Calculated properties

Formula & Symmetry & System & Theory & Remark & Result \\
\hline
MgRhNiIn & F$\bar{4}$3m, no. 216 & (110)-oriented surface, film 6.6 angstroms in thickness & r2SCAN & - & surface energy σ 1.39 J m-2 \\
SrBi2TiO6 & R3 & Ge substituting for Bi (6-fold site), 1 in 6 & HSE06 & - & unit-cell edge length a 5.776 Å; cell length c 14.99 Å; avg. dopant–NN distance (6 neighbors) 2.313 Å; volume change per atom -4.184 % \\
Ca$_{3}$N$_{2}$ & P$\bar{3}$m1, no. 164 & (11$\bar{2}$0)-oriented surface, film 9.6 angstroms in thickness & r2SCAN & - & VBM depth below vacuum 2.94 eV \\
ordered BeS$_{0.5}$Se$_{0.5}$ & I$\bar{4}$2d, no. 122 & Sb dopant on a S site ($\mathrm{Sb_{S}}$), site fraction 1/8 & HSE06 & - & calculated electronic gap between occupied and empty levels 0.000 eV \\
ordered Cd$_{0.5}$Zn$_{0.5}$O & Pna2$_{1}$, no. 33 & (010)-oriented surface, film 6.9 angstroms in thickness & r2SCAN & - & VBM depth below vacuum 5.97 eV \\
Sr2IrPt3Ge4 & C222 & Ba substituting for Sr, 1 in 6 & vdW-DF2 & doubtful: it includes the strain energy of another functional's geometry & energy of substitution 0.13 eV \\
Ge$_{5}$Si & P2$_{1}$, no. 4 & (001)-oriented surface, 11.8-Å-thick slab passivated with hydrogen & HSE06 & - & electron affinity 3.57 eV \\
ordered Cs$_{0.2}$Rb$_{0.8}$Br & I4/mmm, no. 139 & - & optB88-vdW & doubtful: it includes the strain energy of another functional's geometry & formation energy per atom -2.09 eV/atom \\
CuCoNiO$_{4}$ & Imma, no. 74 & Cl dopant on an O site ($\mathrm{Cl_{O}}$) (next to 1 Co, 1 Cu and 2 Ni), site fraction 1/16 & PBEsol & - & net spin magnetization integrated over the cell 0.960 μ_B; maximum site-projected spin moment 0.430 μ_B \\
NaTl$_{3}$Cu$_{4}$Te$_{2}$O$_{12}$ & C2/m, no. 12 & - & PBEsol & not the ground state; doubtful & calculated maximum bandgap in the neighbourhood of the Fermi energy 0.286 eV \\
In$_{4}$NP$_{2}$As & Pmm2, no. 25 & neutral In vacancy defect ($\mathrm{Vac_{In}}$) (next to 2 As and 2 P), 32-atom cell, chemical potentials of the pure elements & r2SCAN & - & formation energy 3.83 eV \\
Ru$_{9}$Zn$_{7}$Sb$_{8}$ & Fm$\bar{3}$m, no. 225 & Mg dopant on a Zn site ($\mathrm{Mg_{Zn}}$) (8-fold site), site fraction 1/7 & PET-OMat-S (machine-learned potential) & - & energy of substitution 0.22 eV \\